Calculated properties

Hf2ZrS4Se2 (space group P3m1), iodine substitutional on selenium (next to 3 Hf), 1-in-8 replacement; r²SCAN+D3(BJ); ΔE_sub: 0.63 eV
Ti6C5F (space group C2/m), nitrogen substitutional on carbon (site 2 of 3), 1-in-20 replacement; LDA (remark: doubtful: it includes the strain energy of another functional's geometry); ΔE_sub: -2.71 eV
AgSbS (space group Pnma), nitrogen substitutional on sulfur, 1-in-8 replacement; SCAN+rVV10 (remark: doubtful: it includes the strain energy of another functional's geometry); ΔE_sub: 2.62 eV
YRu2Ga2C (space group P4/mmm), silver substitutional on ruthenium, 1-in-8 replacement; r2SCAN; ΔE_sub: 2.75 eV
D022 VAl3 (space group I4/mmm), calcium substitutional on vanadium, 1-in-9 replacement; rev-vdW-DF2 (remark: doubtful: it includes the strain energy of another functional's geometry); ΔE_sub: 1.90 eV
Pt2Si3 (space group P63/mmc), titanium substitutional on silicon (4-fold site), 1-in-18 replacement; rMS-RPBEl (remark: doubtful: it includes the strain energy of another functional's geometry); ΔE_sub: -0.58 eV
Zr2Co (space group I4/mcm), titanium substitutional on zirconium, 1-in-16 replacement; PET-OMAD-S (machine-learned potential); ΔE_sub: 0.14 eV
Al6AsSb5 (space group C2), phosphorus substitutional on antimony (site 2 of 3), 1-in-20 replacement; HSE06 (remark: doubtful: it includes the strain energy of another functional's geometry); ΔE_sub: -0.52 eV
K2Pb2AsSb (space group P3m1), germanium substitutional on antimony, 1-in-4 replacement; PET-MAD-S 1.6 (machine-learned potential); ΔE_sub: 0.99 eV
TiFe3C (space group Pm-3m), niobium substitutional on titanium, 1-in-8 replacement; rMS-RPBEl (remark: doubtful: it includes the strain energy of another functional's geometry); ΔE_sub: 0.77 eV
K2HfPoO6 (space group Fm-3m), niobium substitutional on hafnium, 1-in-4 replacement; PBEsol; ΔE_sub: 0.88 eV
Co2FeSi (space group Fm-3m), As substituting for Fe, 1 in 8; r2SCAN; ΔE_sub: 2.09 eV
Hf4GaGeC2 (space group P-6m2), yttrium substitutional on hafnium (site 2 of 2), 1-in-16 replacement; HSE06 (remark: doubtful: it includes the strain energy of another functional's geometry); ΔE_sub: 0.75 eV
cubic perovskite BaNbO3 (space group Pm-3m), Zn substituting for Nb, 1 in 8; PET-OMat-S (machine-learned potential); ΔE_sub: 1.63 eV
Mn2Ni9Sb (space group P4/mmm), Si substituting for Sb, 1 in 4; r2SCAN (remark: doubtful); ΔE_sub: -1.15 eV
L12-ordered CoPt3, tantalum substitutional on cobalt, 1-in-8 replacement; r2SCAN (remark: doubtful); ΔE_sub: -2.65 eV